Task: estimate the r2SCAN result for gallium(III) phosphide (GaP) (#216) (shear plane (111), shear direction [-1-12], remaining stresses zero) (remark: this method missed its lab check).
Answer: ideal shear strength (first peak of the true stress) 14.1 GPa and ratio of the ideal strength to the shear modulus 0.297